First-principles data

When Ru substituting for Mg in Mg3N2 (Ia-3) (1 in 24) is calculated with HSE06, the calculated widest band gap in the vicinity of the Fermi level is 1.185 eV and the calculated occupied-unoccupied gap is 1.185 eV. Measurements on undoped Mg3N2 (anti-bixbyite, Ia-3) find a band gap of 2.8 eV.

We ran PBE0 on a neutral native tellurium interstitial in Cd3ZnSTe3 (R3m) (periodic cell with 32 atoms) and found that its calculated widest band gap in the vicinity of the Fermi level is 2.046 eV and its calculated occupied-unoccupied gap is 2.046 eV.

We ran r²SCAN on K4Ag2Au2SeS3 (Imm2) and found that its hole effective mass (harmonic mean over directions) is 0.252 m_e, its G_H is 19.31 GPa, its aggregate Young's modulus Y (VRH) is 48.63 GPa, its energy of mixing ΔE_mix (reference states: K2AgAuS2 and K2AgAuSe2, both in space group P-6m2) is 2.908 meV per atom, its VRH Poisson's ratio is 0.259 and its polycrystalline P-wave velocity is 3.411 km/s.

When ZrTiTa2Si8 (C2) is calculated with HSEsol, the density of electronic states g(E) within roughly 0.4 eV on either side of the Fermi level is 0.333 states/eV per atom.

When a neutral Ni vacancy (next to 2 Fe and 10 Ni) in FeNi7 (I4/mmm) (32-atom cell) is calculated with r²SCAN, the average outward displacement of the defect's nearest neighbors is -0.025 Å and the maximum displacement of a host atom from its unrelaxed position is 0.072 Å.

We ran GGA-PBEsol on Pb substituting for Sn in Pt9ZnSn2 (P4/mmm) (1 in 8) and found that its density of electronic states g(E) within roughly 0.4 eV on either side of the Fermi level is 0.533 states/eV per atom.

When the (100) surface of Ir3Co (I4/mmm) (slab thickness = 7.5 Å) is calculated with LDA (remark: doubtful: it includes the strain energy of another functional's geometry), the surface energy σ is 3.80 J m-2.

When the (100) surface of BaZnOS (Pca21) (slab thickness = 9.4 Å) is calculated with r²SCAN, the electron affinity (EA) is 1.93 eV.